DFT results

Calculations on an O vacancy near the o-Hf0.5Zr0.5O2(100)/a-SiO2 interface (0.3 Å into the orthorhombic Hf0.5Zr0.5O2 from interface 1, at a site bonded to 1 Hf + 1 Si + 1 Zr) with HSE06 (remark: one site in one model; a metastable level; this method missed its lab check; includes rebonding) yield a vertical level above valence band of orthorhombic Hf0.5Zr0.5O2 (charge 0 to +1) of 0.69 eV, a relaxation energy after the vertical transition (charge 0 to +1) of 2.38 eV and a mass-weighted displacement ΔQ between the charge states (+1/0) of 13.3 amu^½ Å.